Simulation summary

PBEsol predicts that a neutral In-on-Te antisite defect (In_Te) (3-fold site) in rhombohedral Zr₄InTe₈ (R-3m) (26-atom supercell, referenced to the pure elements) has a formation energy of 2.40 eV. PET-MAD-S 1.6 (machine-learned potential) gives a neutral Ge-on-Al antisite defect (Ge_Al) in trigonal Ca₃AuAl₃Ge₂ (P31m) (27-atom supercell, referenced to the pure elements) a formation energy of 0.56 eV. r2SCAN+SOC predicts that a neutral Sn-on-Cu antisite (site 1 of 4) in PdAu2Cu4Sn5 (P3m1) (36-atom cell, from the pure elements) (remark: doubtful: it includes the strain energy of another functional's geometry) has a formation energy of 1.11 eV. HSE06 gives a neutral S-on-Se antisite (site 7 of 7) in Zn8SSe7 (R3m) (48-atom cell, from the pure elements) a formation energy of -0.16 eV. PET-MAD-S 1.6 (machine-learned potential) predicts that a neutral Ir-on-Ta antisite defect (Ir_Ta) in tetragonal Ta₂Ir₂Au (P4/mbm) (30-atom supercell, referenced to the pure elements) has a formation energy of 1.03 eV. MACE-MPA-0+D3(BJ) (machine-learned potential) gives a neutral Te vacancy (V_Te) (next to 3 W) in trigonal W₃MoS₆Te₂ (P3m1) (36-atom supercell, referenced to the pure elements) a formation energy of 1.04 eV. HSE06 predicts that a neutral Ta vacancy (V_Ta) (site 2 of 4) in cubic Ta₁₅Ru (Pm-3m) (32-atom simulation cell, Ru-rich chemical potentials) (remark: doubtful: it includes the strain energy of another functional's geometry) has a formation energy of 2.24 eV. HSE06 predicts that a neutral Te-on-Cd antisite in Cd2HgSTe2 (I-4m2) (30-atom cell, from the pure elements) (remark: doubtful: it includes the strain energy of another functional's geometry) has a formation energy of 3.13 eV. PBEsol gives a neutral Y vacancy (8-fold site) in Y4Rh3Au (P4/mmm) (32-atom cell, from the pure elements) a formation energy of 3.57 eV. PBEsol gives a neutral Ca-on-Pd antisite defect (Ca_Pd) in tetragonal CaPd₂In₇ (I4/mmm) (30-atom supercell, referenced to the pure elements) a formation energy of 2.22 eV. PET-OMAD-S (machine-learned potential) predicts that a neutral Al interstitial (Alᵢ) in orthorhombic La₂AlSi (Amm2) (48-atom supercell, referenced to the pure elements) has a formation energy of 0.79 eV. r2SCAN+SOC predicts that a neutral C vacancy (V_C) (next to 3 Ti and 3 W) in rhombohedral Ti₄WC₄N (R-3m) (40-atom supercell, referenced to the pure elements) (remark: doubtful: it includes the strain energy of another functional's geometry) has a formation energy of 0.08 eV.